Relaxed structures from a DFT study of an ordered monolayer of the phosphonic acid C12H11O3P (R-PO(OH)2 → RPO3H* + H*, R = biphenyl-4-yl, H* on a surface anion) on bare anatase TiO2(101)

They can include metastable forms, forms that only their symmetry keeps from distorting, and reference structures, such as a clean host or a free molecule. Many lattices were held, and may come from another functional. Learned potentials proposed many of the starting structures, and made any amorphous part.

A slab (24 C, 22 H, 38 O, 2 P and 16 Ti atoms), relaxed in rev-vdW-DF2 with the first 12 atoms held:
102
Lattice="1.8875 5.1237 0 -7.5501 0 0 0 0 42" pbc="T T F"
O -3.777 1.525 1
O -0.002 1.525 1
O -5.664 3.627 1.66
O -1.889 3.627 1.66
Ti -3.776 3.12 1.878
Ti -0.001 3.12 1.878
Ti -3.777 0.345 2.408
Ti -0.002 0.345 2.408
O -3.777 5.083 2.402
O -0.002 5.083 2.402
O -3.776 2.171 3.378
O -0.001 2.171 3.378
O -5.663 5.035 4.48
O -1.887 5.035 4.482
Ti 0 1.647 5.321
Ti -3.777 1.656 5.324
O -5.664 2.072 5.393
O -1.889 2.069 5.399
O -3.775 3.566 5.983
O -0.003 3.568 5.986
Ti -5.665 3.931 6.087
Ti -1.887 3.934 6.071
O -3.787 0.634 6.891
O 0.003 0.636 6.887
O -5.662 3.556 8.042
O -1.894 3.559 8.051
Ti -0.003 0.234 8.818
Ti -3.785 0.251 8.817
O -5.667 0.631 8.95
O -1.896 0.651 8.915
O -3.782 2.117 9.553
O -0.006 2.112 9.555
Ti -5.674 2.496 9.696
Ti -1.887 2.49 9.652
O -5.712 4.335 10.404
O -1.861 4.323 10.425
O -1.912 2.128 11.626
O -5.653 2.176 11.618
Ti -1.96 4.045 12.335
Ti -5.64 4.035 12.359
O -3.784 4.503 12.359
O -0.025 4.401 12.514
O -0.011 0.791 13.117
Ti -1.868 1.105 13.21
O -3.809 0.651 13.325
Ti -5.666 1.242 13.334
O -2.135 2.894 13.921
O -5.489 3.015 13.92
H -2.486 3.333 14.781
O -5.944 0.773 15.235
O -1.691 0.483 15.308
H -5.382 3.505 15.33
H -3.037 1.165 15.906
O -2.647 3.999 16.103
O -0.305 3.224 16.163
H -1.307 3.492 16.179
O -5.541 3.955 16.261
P 0.561 4.516 16.328
P -5.011 0.303 16.36
O -3.849 1.371 16.466
H -1.537 2.093 17.707
C 0.269 5.087 18.011
C -5.595 0.316 18.062
H -3.658 3.292 18.207
H -5.595 2.456 18.26
C -1.684 1.295 18.431
H -0.003 3.05 18.652
C -5.724 1.506 18.778
C -3.814 4.225 18.751
C -0.005 4.091 18.953
C -1.965 1.608 19.76
H -2.033 2.655 20.049
C -6.008 1.482 20.141
C -4.086 4.21 20.117
C -0.273 4.411 20.275
H -4.131 3.253 20.642
C -2.188 0.611 20.72
H -6.148 2.425 20.668
C -6.15 0.277 20.84
H -0.434 3.607 20.989
H -5.961 3.731 22.111
C -2.386 0.883 22.16
H -0.933 2.473 22.249
C -6.467 0.248 22.285
H -1.925 4.417 22.467
H -5.191 1.9 22.829
C -1.659 1.891 22.813
C -5.454 4.403 22.801
C -3.206 0.063 22.945
C -5.908 1.161 23.187
C -1.759 2.081 24.187
C -5.739 4.333 24.16
C -3.302 0.248 24.324
H 1.087 3.603 24.518
C -6.171 1.077 24.555
H -1.144 2.84 24.668
H -2.088 4.738 24.901
C -2.593 1.266 24.952
C -7.026 0.097 25.051
H -5.67 1.762 25.241
H -2.668 1.411 26.033
H -7.244 0.04 26.121
